When Te on O's site in monoclinic HfO2 (space group P21/c) (charge +2, on the O site with 3 Hf at 2.04 to 2.14 Å) is calculated with r²SCAN, the Bader charge of O (one atom 2.7 Å from the defect's centre, the higher in value of 2 sorts there) is -1.31 e, the Bader charge of O (one atom 2.8 Å from the defect's centre) is -1.36 e, the Bader charge of O (mean over 2 atoms 2.9 Å from the defect's centre) is -1.33 e, the Bader charge of O (one atom 3.1 Å from the defect's centre) is -1.35 e, the Bader charge of O (one atom 3.3 Å from the defect's centre) is -1.35 e and the Bader charge of Hf (one atom 3.3 Å from the defect's centre) is 2.58 e.

When C on Si's site next to interstitial F in α-quartz SiO2 (space group P3221) (net spin 1 μB at charge -2 and 0 μB at charge -3) is calculated with HSE06 (remark: it has rearranged away from the named sites; the pair isn't bound at some charges; an unsure charge correction; the carrier changes its orbital on the way; one vibration describes it poorly; from an extrapolated curve; such barriers missed their lab check, and real ones can be far lower), the Marcus capture barrier (electron capture at charge -2) is 0.51 eV and the Marcus capture barrier (hole capture at charge -3) is 1.08 eV.